Calculated properties

## In5Sn in C2
DFT-PBEsol results
atomic volume: 25.8 Å3/atom

## Ga2PdPtSr in I-4m2
DFT-PBEsol results
lowest Γ-point phonon frequency excluding acoustic modes (imaginary reported as negative): 93.45 cm^-1

## CsO8W2Y in P-3m1
hybrid DFT (HSE06) results
calculated band-gap energy: 6.20 eV

## C4HfMo2Si in P3m1
DFT (r2SCAN) results
atomic volume: 12.9 Å3/atom

## As3Ga3InP in R3m
r²SCANh results
calculated band-gap energy: 1.02 eV

## ordered Sc0.4Al0.6N in Imm2
vdW-DF-cx results
remark: doubtful: it includes the strain energy of another functional's geometry
formation energy: -1.78 eV atom⁻¹

## N4Ta3Ti3 in P4mm
DFT-PBEsol results
electron-phonon resistivity at 300 K: 38.9 μΩ·cm

## ordered MgSe0.5Te0.5 in R-3m, (0001) biaxial strain, ε = -0.8%
hybrid DFT (HSE06) results
calculated E_g^dir: 2.073 eV

## IrNi2PtSi2 in P3m1
DFT (r2SCAN) results
product of resistivity and electron mean free path along the c direction: 15.66 10⁻¹⁶ Ω m²

## rutile vanadium dioxide
DFT (LDA) results
electronic DOS in a window of about ±0.2 eV centered on the Fermi energy: 0.624 states/eV per atom
spin polarisation near the Fermi level: 59.59 %
max. atomic spin moment m_s: 0.745 Bohr magnetons

## CdMg4O6Zn in P-3m1, -1.6% strain applied along the [0001] axis
DFT-PBEsol results
remark: doubtful: the k-mesh, or the interpolation on it, may be too coarse
c-axis κ_lat at 300 K: 6.441 W/m·K

## PbTa3 in Cmcm
DFT (r2SCAN) results
atomic volume: 19.2 Å3/atom